Calculations on Zn at the fcc Cu Σ27 (115) symmetric tilt boundary about [1-10] (dopant on Cu site, 3.01 dopant atoms/nm²) with PBEsol + Landauer transport (remark: the same calculation in r2SCAN missed its lab check on pure metals' clean boundaries; may depend on the cell's size; may not be converged; the boundary changed form in its last relaxation) yield a specific resistance added to the clean boundary's of 0.014 fΩ m², a specific resistance of 0.135 fΩ m², a mean electron reflection probability of 13.3 % and a Landauer conductance per area of 0.9824 ×10¹⁵ S/m².
With r2SCAN + Landauer transport, we obtain for Ru substituted for Cu at the (211) twin boundary of the θ phase CuAl₂ (2.71 solutes per nm² of boundary) (remark: this method missed its lab check on pure metals' clean boundaries; may include another fault beside the boundary; may not be converged) a specific resistance added to the clean boundary's of 0.199 fΩ m², a specific resistance of 1.11 fΩ m², a mean electron reflection probability of 51.4 % and a Landauer conductance per area of 0.4622 ×10¹⁵ S/m².
With PBEsol + Landauer transport, we obtain for fluorine at the Σ17 (530) symmetric grain boundary with tilt axis [001] in body-centred cubic molybdenum (interstitial impurity, 1.15 impurity atoms per nm²) (remark: the same calculation in r2SCAN missed its lab check on pure metals' clean boundaries; may not be converged) a specific resistance added to the clean boundary's of 0.081 fΩ m², a specific resistance of 0.892 fΩ m², a mean electron reflection probability of 52.4 % and a Landauer conductance per area of 0.5877 ×10¹⁵ S/m².
Calculations on Si at the Σ5 (001) twist grain boundary in bcc W (substituting for W, 1.0 solute atoms per nm²) with LAK + Landauer transport (remark: the same calculation in r2SCAN missed its lab check on pure metals' clean boundaries; may not be converged) yield a specific resistance added to the clean boundary's of -0.24 fΩ m², a specific resistance of 2.05 fΩ m², a mean electron reflection probability of 61.6 % and a Landauer conductance per area of 0.3001 ×10¹⁵ S/m².
Calculations on silver at a Σ5 coincidence-site-lattice symmetric tilt boundary in fcc Ir, (310) plane and [001] tilt axis (dopant on Ir site, 4.28 dopant atoms/nm²) with LAK + Landauer transport (remark: the same calculation in r2SCAN missed its lab check on pure metals' clean boundaries; the solute changed the boundary's structure; may not be converged) yield a specific resistance added to the clean boundary's of 0.024 fΩ m², a specific resistance of 0.844 fΩ m², a mean electron reflection probability of 63.0 % and a Landauer conductance per area of 0.7462 ×10¹⁵ S/m².
Calculations on Ni-for-Si substitution at the (113) twin boundary of C54-TiSi₂ (1.4 solute atoms nm⁻², cell setting with a shortest and c longest) with LAK + Landauer transport (remark: the same calculation in r2SCAN missed its lab check on pure metals' clean boundaries; may not be converged) yield a specific resistance added to the clean boundary's of 0.14 fΩ m², a specific resistance of 1.80 fΩ m², a mean electron reflection probability of 52.2 % and a Landauer conductance per area of 0.2892 ×10¹⁵ S/m².
Calculations on Sn at the Σ9 (221)[1-10] symmetric tilt grain boundary in fcc Rh (substituting for Rh, 4.62 solute atoms per nm²) with PBEsol + Landauer transport (remark: the same calculation in r2SCAN missed its lab check on pure metals' clean boundaries; may not be converged) yield a specific resistance added to the clean boundary's of 0.216 fΩ m², a specific resistance of 0.623 fΩ m², a mean electron reflection probability of 58.3 % and a Landauer conductance per area of 0.9353 ×10¹⁵ S/m².
Calculations on Mg at the (11-22)[1-100] symmetric tilt boundary in hexagonal close-packed Ru (dopant on Ru site, 1.06 dopant atoms/nm²) with LAK + Landauer transport (remark: the same calculation in r2SCAN missed its lab check on pure metals' clean boundaries; may not be converged) yield a specific resistance added to the clean boundary's of 0.095 fΩ m², a specific resistance of 0.489 fΩ m², a mean electron reflection probability of 45.2 % and a Landauer conductance per area of 0.9243 ×10¹⁵ S/m².
With r2SCAN + Landauer transport, we obtain for Ru_Al at the Σ3 (112)[1-10] STGB in L1₂ Al₃Sc (0.61 solutes per nm² of boundary) (remark: this method missed its lab check on pure metals' clean boundaries; may not be converged) a specific resistance added to the clean boundary's of 0.21 fΩ m², a specific resistance of 1.99 fΩ m², a mean electron reflection probability of 52.8 % and a Landauer conductance per area of 0.2656 ×10¹⁵ S/m².
With LAK + Landauer transport, we obtain for W on the Si site at the (101) twin boundary in MnP-type NiSi (0.99 solutes per nm² of boundary) (remark: the same calculation in r2SCAN missed its lab check on pure metals' clean boundaries; a lower structure may exist; may not be converged) a specific resistance added to the clean boundary's of 0.2 fΩ m², a specific resistance of 1.96 fΩ m², a mean electron reflection probability of 54.7 % and a Landauer conductance per area of 0.2797 ×10¹⁵ S/m².
With r2SCAN + Landauer transport, we obtain for P substituting for Co at the Σ3 (112)[1-10] symmetric tilt grain boundary in fluorite CoSi2 (2.89 solute atoms per nm²) (remark: this method missed its lab check on pure metals' clean boundaries; the solute changed the boundary's structure; may not be converged) a specific resistance added to the clean boundary's of 0.4 fΩ m², a specific resistance of 2.10 fΩ m², a mean electron reflection probability of 63.1 % and a Landauer conductance per area of 0.2997 ×10¹⁵ S/m².
Calculations on Ti substituting for Ni at the Σ7 (321)[-111] symmetric tilt grain boundary in CsCl-type NiAl (1.09 solute atoms per nm²) with PBEsol + Landauer transport (remark: the same calculation in r2SCAN missed its lab check on pure metals' clean boundaries; may not be converged) yield a specific resistance added to the clean boundary's of 0.189 fΩ m², a specific resistance of 0.898 fΩ m², a mean electron reflection probability of 48.5 % and a Landauer conductance per area of 0.5400 ×10¹⁵ S/m².